Calculated properties

MoOI3 adsorbed on Mo(110) was studied in rev-vdW-DF2 (remark: some starts fell apart, so it may be short-lived), where its shortest Mo-Mo bond length at the adsorbate/surface interface equals 2.42 angstrom, its shortest I–Mo bond length between adsorbate and surface equals 2.83 angstrom, its shortest O–Mo bond length between adsorbate and surface equals 2.06 angstrom, its maximum Mo-I bond length within the adsorbate equals 3.15 angstrom and its d(Mo–O) in the adsorbate equals 2.25 angstrom.
Mo(HF)N adsorbed on the Mo/N-terminated (001) surface of β-Mo2N was studied in rev-vdW-DF2 (remark: some starts fell apart, so it may be short-lived), where its shortest Mo-Mo bond length at the adsorbate/surface interface equals 2.44 angstrom, its shortest N–Mo bond length between adsorbate and surface equals 2.07 angstrom, its d(Mo–F) in the adsorbate equals 2.25 angstrom, its d(F–H) in the adsorbate equals 1.03 angstrom and its d(Mo–N) in the adsorbate equals 1.83 angstrom.